Crystal  Space group  System  Method  Remark  Result
Ti3Zn2Ga  P4/mmm  +0.75% biaxial strain in the (001) plane  PET-OMat-S (machine-learned potential)  -  energy relative to the unstrained cell 0.456 meV/atom; mean in-plane stress, positive in tension 0.597 GPa
WMo3S8  P-6m2  +2.25% shear strain between [1-100] and [0001]  rVV10  -  energy relative to the unstrained cell 0.402 meV/atom; shear stress 0.302 GPa
Si  C2/m  +4.5% biaxial strain in the (001) plane, other dimensions held  PET-OMAD-S (machine-learned potential)  -  energy relative to the unstrained cell 43.99 meV/atom; mean in-plane stress, positive in tension 6.894 GPa
In3Ga2AsSb4  R3m  -2.25% uniaxial strain along [0001]  GGA-PBEsol  -  energy relative to the unstrained cell 3.876 meV/atom; uniaxial stress, positive in tension -1.778 GPa
Mg3N2  P63/mmc  -1.5% biaxial strain in the (0001) plane  SevenNet-0 (machine-learned potential)  -  energy relative to the unstrained cell 5.051 meV/atom; mean in-plane stress, positive in tension -4.294 GPa
Cd2SSe  R3m  -1.5% biaxial strain in the (0001) plane  GGA-PBEsol  -  energy relative to the unstrained cell 3.498 meV/atom; mean in-plane stress, positive in tension -1.396 GPa
CaMg2N2  P-3m1  -2.25% uniaxial strain along [0001], other dimensions held  GGA-PBEsol  -  energy relative to the unstrained cell 3.782 meV/atom; uniaxial stress, positive in tension -4.113 GPa
KTlSeS  Ima2  +0.75% uniaxial strain along [010]  MS-PBEl  -  energy relative to the unstrained cell 0.094 meV/atom; uniaxial stress, positive in tension 0.183 GPa
NaSnBr3  Cmc2_1  +1.5% biaxial strain in the (010) plane, other dimensions held  rVV10  -  energy relative to the unstrained cell 1.594 meV/atom; mean in-plane stress, positive in tension 0.509 GPa
zinc-blende SiGe  F-43m  +2% biaxial strain in the (110) plane, other dimensions held  GFN1-xTB (tight binding)  -  energy relative to the unstrained cell 9.721 meV/atom; mean in-plane stress, positive in tension 3.183 GPa
27R-SiC  R3m  -0.8% biaxial strain in the (0001) plane  r²SCAN  -  energy relative to the unstrained cell 2.633 meV/atom; mean in-plane stress, positive in tension -5.182 GPa
CaFe2Si2  I4/mmm  +2% uniaxial strain along [100], other dimensions held  HSE12  doubtful  energy relative to the unstrained cell 3.050 meV/atom; uniaxial stress, positive in tension 2.849 GPa